Computed values

formula & space group & case & functional & remark & result \\
\hline
gaseous Nb(SiH3)Cl4 & - & name: tetrachloro(silyl)niobium & G0W0@ωB97X-D3(BJ)//ωB97X-D3(BJ) & not checked against measurements & binding energy of occupied level 13 (counted from the highest, with levels of like energy grouped) 24.9 eV; binding energy of occupied level 14 (counted from the highest, with levels of like energy grouped) 25.4 eV \\
the reaction Ni(CH3CH(CH2)CH3)Cl* → Ni(CH3C(CH2)CH3)Cl* + H* on Al-terminated Ni2Al3(10-11) & - & - & harmonic transition-state theory on rev-vdW-DF2 & this method missed its lab check on barriers; the barrier may be too low, as DFT didn't follow the whole path & log10 of the forward rate constant in s⁻¹ (200 °C) 10.1; log10 of the forward rate constant in s⁻¹ (300 °C) 10.6; log10 of the forward rate constant in s⁻¹ (400 °C) 10.9; log10 of the backward rate constant in s⁻¹ (300 °C, per site at unit coverages) 8.9 \\
zinc-blende GaAs & F-43m & Ga on As's site next to N on As's site, charge +1, spin 1/2, about C1 symmetry, nucleus: As with 4 Ga at 2.45 to 2.47 Å, 3.83 Å from the atom with the most spin & r2SCAN on HSE06 geometries & - & quadrupole coupling eQVzz/h of ⁷⁵As 31.1 MHz; net spin on the atom (in its Voronoi cell) 0.043 electrons \\
reaction WF$_{5}$(NiPr$_{2}$)(g) → WF$_{4}$(NiPr$_{2}$)(g) + F(g) & - & - & ωB97M-V//ωB97X-D3(BJ) & not checked against measurements & bond dissociation energy at 0 K 4.32 eV \\
fluorinated monoclinic HfO2(-111), with 18.3 F per nm² & - & one impact of a neutral 75 eV Ar atom, incident along the normal, aimed at a point 0.1 Å from the highest atom, which is F, on a line that passes 0.08 Å from F 1.8 Å above the top and 0.69 Å from Hf at the top, slab at 0 K, depths below the host's highest atom, negative above it & r2SCAN molecular dynamics & one trajectory, not a mean & depth of the projectile (at 0.7 fs) -5.00 Å; depth of the projectile (at 4.1 fs) -4.35 Å; depth of the projectile (at 7.5 fs) -3.70 Å; depth of the projectile (at 11.1 fs) -3.06 Å; depth of the projectile (at 14.6 fs) -2.56 Å; depth of the projectile (at 16.5 fs) -2.37 Å \\
β-ZrF4(100) with one added ZrF4 unit & - & reaction Zr(NH2)* + 3 F* → ZrF3(NH2)(g) at the added Zr atom (originally bonded to 6 F), 1.54 nm² cell & RPBE//r2SCAN+rVV10 & not checked against measurements & desorption energy of the etch product 0.24 eV \\
silicon at the coherent interface between copper (111) and bilayer hexagonal BN & - & one solute atom per 0.66 nm², matched at 1:1 surface cells, rotated by 0°, BN strained by 0.7% and 0.7% & r2SCAN+rVV10 & the same calculation in r2SCAN missed its lab check; an idealized interface, with no sites tried inside the BN; includes a transfer of charge that parted faces wouldn't have & Rice-Wang change in the work of separation per solute atom (negative if embrittling) (solute on the BN fracture surface) 4.86 eV; change in the work of separation per area (solute on the BN fracture surface) 1.18 J/m² \\
In-Ga-O in the amorphous phase (In:Ga at. ratio 1:2) & - & O atom (bonded to 3 Ga; 3.67 Å from the defect) at an O vacancy holding one H (charge +1; as H on metal; the missing O was bonded to 1 In and 3 Ga; nearest metals Ga at 1.9 Å, Ga at 1.9 Å, Ga at 2.2 Å, In at 2.3 Å and Ga at 3.4 Å) & LAK on r2SCAN geometries & such values missed their lab check; a learned potential made the glass & quadrupole coupling C_Q of ¹⁷O 4.19 MHz \\